{"compound": "Ag2MoBr6", "system": "two-dimensional crystal", "method": "DFT (LDA)", "WF [eV]": 6.03}
{"compound": "CaYIr", "system": "(110)-cut slab, ~7 Å thick, outermost Ca replaced by Mg", "method": "DFT-r2SCAN", "WF [eV]": 3.39}